DFT results

DFT (r2SCAN) predicts that substitutional lead on the indium site in a sheet of InGaSe2 (1 in every 8 substituted) has a substitution energy of 1.36 eV.
PET-OMat-S+D3(BJ) (machine-learned potential) gives substitutional arsenic on the selenium site (site 1 of 3) in Hf2TiS3Se3 (P3m1, No. 156) (1 in every 12 substituted) a substitution energy of 1.66 eV.
SevenNet-l3i5 (machine-learned potential) gives substitutional boron on the carbon site (next to 2 Hf and 4 Zr) in HfZr4C2N3 (Cm, No. 8) (1 in every 6 substituted) a substitution energy of 0.78 eV.
MACE-MPA-0 (machine-learned potential) gives substitutional nitrogen on the oxygen site in α-Al2O3 (1 in every 24 substituted) a substitution energy of 4.99 eV.
optB86b-vdW predicts that substitutional gallium on the tin site in SnGe7 (Cm, No. 8) (1 in every 4 substituted) (remark: doubtful: it includes the strain energy of another functional's geometry) has a substitution energy of -0.21 eV.
PET-OMat-S+D3(BJ) (machine-learned potential) gives substitutional indium on the germanium site in Si3GeC4 (P-43m, No. 215) (1 in every 4 substituted) a substitution energy of 2.75 eV.
r²SCAN+D3(BJ) predicts that substitutional tin on the gallium site (site 1 of 2) in InGa2P3 (P3m1, No. 156) (1 in every 8 substituted) (remark: doubtful: it includes the strain energy of another functional's geometry) has a substitution energy of 1.77 eV.
MACE-MPA-0 (machine-learned potential) predicts that Al substituting for Ge (site 3 of 3) in Ge3Si3N8 (Cc) (1 in 6) has a substitution energy of -2.11 eV.
PET-OMat-S+D3(BJ) (machine-learned potential) predicts that substitutional phosphorus on the tellurium site in Sb3TeSe2 (P-3m1, No. 164) (1 in every 8 substituted) has a substitution energy of 0.70 eV.
r²SCAN+D4 predicts that substitutional silicon on the nitrogen site in BN (F-43m, No. 216) (1 in every 27 substituted) (remark: doubtful: it includes the strain energy of another functional's geometry) has a substitution energy of 12.26 eV.
SevenNet-0 (machine-learned potential) gives Pt substituting for Fe (next to 8 Fe) in Fe9Co7 (Pm-3m) (1 in 18) a substitution energy of 0.26 eV.
DFT-PBEsol predicts that Bi substituting for Te in Pb3SSeTe (P3m1) (1 in 4) (remark: doubtful: it includes the strain energy of another functional's geometry) has a substitution energy of 1.51 eV.
SevenNet-0+D3(BJ) (machine-learned potential) predicts that substitutional phosphorus on the sulfur site in CdI2-type HfS2 (1 in every 18 substituted) has a substitution energy of 2.06 eV.
vdW-DF-cx predicts that Zn substituting for In in InAlO3 (R32) (1 in 8) (remark: doubtful: it includes the strain energy of another functional's geometry) has a substitution energy of 1.59 eV.
PET-OMat-S (machine-learned potential) gives substitutional tungsten on the tantalum site in TaNb3CN3 (P4mm, No. 99) (1 in every 4 substituted) a substitution energy of 1.95 eV.
PBE+D3(BJ) gives substitutional arsenic on the bismuth site (site 1 of 2) in Bi2Sb2SeTe5 (Cm, No. 8) (1 in every 6 substituted) a substitution energy of 0.61 eV.
PET-OMat-S (machine-learned potential) gives substitutional boron on the carbon site in MgC2 (I4/mmm, No. 139) (1 in every 16 substituted) a substitution energy of 1.49 eV.
DFT-PBEsol predicts that substitutional oxygen on the nitrogen site in anti-NiAs-type NbN (1 in every 18 substituted) has a substitution energy of -0.68 eV.
DFT (r2SCAN) gives substitutional gallium on the cadmium site in MgCdZnO3 (P21/m, No. 11) (1 in every 4 substituted) a substitution energy of 0.41 eV.
DFT-PBE gives substitutional sulfur on the nitrogen site (next to 3 Al and 1 Ga) in GaAl3N2As2 (R3m, No. 160) (1 in every 8 substituted) (remark: doubtful: it includes the strain energy of another functional's geometry) a substitution energy of -0.55 eV.
DFT-PBEsol predicts that substitutional tin on the antimony site (next to 3 B and 1 Ga) in GaBSb2 (R3m, No. 160) (1 in every 14 substituted) has a substitution energy of -0.26 eV.
DFT-PBEsol gives Al substituting for Sc in YScInN3 (I4mm) (1 in 5) (remark: doubtful: it includes the strain energy of another functional's geometry) a substitution energy of 2.54 eV.
DFT (r2SCAN) gives substitutional sulfur on the bismuth site in zincblende GaBi (1 in every 16 substituted) a substitution energy of -0.30 eV.
WC predicts that substitutional chlorine on the oxygen site (site 3 of 3) in TiV3O8 (Cmmm, No. 65) (1 in every 16 substituted) (remark: doubtful: it includes the strain energy of another functional's geometry) has a substitution energy of 2.69 eV.